{"formula": "tetragonal Si3C", "sg": "#115", "xc": "r2SCAN", "average phonon frequency [cm-1]": 417, "Debye temperature θD from the average phonon frequency [K]": 801, "largest phonon band gap [cm-1]": 0, "zero-point energy correction [meV per atom]": 77.6, "specific heat capacity at constant volume cV (T = 298 K) [J/g·K]": 0.734}
{"formula": "orthorhombic RbSm2Ag3Se5", "sg": "#63", "xc": "r²SCAN+rVV10", "first moment of the normalized rubidium partial phonon density of states [cm-1]": 69, "first moment of the normalized silver partial phonon density of states [cm-1]": 82, "first moment of the normalized samarium partial phonon density of states [cm-1]": 101, "first moment of the normalized selenium partial phonon density of states [cm-1]": 138}
{"formula": "monoclinic K3EuV2O8", "sg": "#11", "xc": "r2SCAN", "first moment of the normalized potassium partial phonon density of states [cm-1]": 124, "first moment of the normalized europium partial phonon density of states [cm-1]": 124, "first moment of the normalized vanadium partial phonon density of states [cm-1]": 425, "first moment of the normalized oxygen partial phonon density of states [cm-1]": 396}
{"formula": "hexagonal zinc telluride", "sg": "#181", "xc": "r²SCAN+rVV10", "first moment of the normalized zinc partial phonon density of states [cm-1]": 127, "first moment of the normalized tellurium partial phonon density of states [cm-1]": 113}
{"formula": "LiEu2(CN2)Br3", "sg": "Fd-3m", "xc": "r2SCAN", "first moment of the normalized lithium partial phonon density of states [cm-1]": 201, "first moment of the normalized europium partial phonon density of states [cm-1]": 85, "first moment of the normalized carbon partial phonon density of states [cm-1]": 852, "first moment of the normalized nitrogen partial phonon density of states [cm-1]": 570, "first moment of the normalized bromine partial phonon density of states [cm-1]": 86}
{"formula": "orthorhombic TaRuP", "sg": "#62", "xc": "r2SCAN", "average phonon frequency [cm-1]": 225, "Debye temperature θD from the average phonon frequency [K]": 432, "largest phonon band gap [cm-1]": 64, "zero-point energy correction [meV per atom]": 41.9, "specific heat capacity at constant volume cV (T = 298 K) [J/g·K]": 0.213}
{"formula": "α-quartz-type beryllium difluoride", "xc": "r2SCAN", "first moment of the normalized beryllium partial phonon density of states [cm-1]": 711, "first moment of the normalized fluorine partial phonon density of states [cm-1]": 340}
{"formula": "tetragonal CdZnGe2As4", "sg": "#82", "xc": "r2SCAN", "first moment of the normalized cadmium partial phonon density of states [cm-1]": 107, "first moment of the normalized zinc partial phonon density of states [cm-1]": 141, "first moment of the normalized germanium partial phonon density of states [cm-1]": 187, "first moment of the normalized arsenic partial phonon density of states [cm-1]": 177}